DFT results

formula  symmetry  theory  theoretical band-gap energy [eV]
Tl2PbTe2  R-3m  HSE06  0.56
Cs₂YbZnF₆  Fm3̄m, no. 225  HSE06  2.20